{"formula": "reaction Ir(MeCp)* → Ir(cyclo[C(CH2)CHCHCHCH])* + H* on Ir(100)", "xc": "harmonic transition-state theory on RPBE//rev-vdW-DF2", "remark": "the barrier may be too low, as DFT didn't follow the whole path", "log10 of the forward rate constant in s⁻¹ (200 °C)": -0.9, "log10 of the forward rate constant in s⁻¹ (300 °C)": 1.2, "log10 of the forward rate constant in s⁻¹ (400 °C)": 2.7}